First-principles data

Formula, Method, Remark, Reaction threshold energy from thermochemistry at 0 K [eV]
dissociative electron attachment to gas-phase SiCl₂(NH₂)₂ forming NH₂⁻ and SiCl₂(NH₂), r2SCAN-D4//ωB97X-D3(BJ), not checked against measurements, 3.90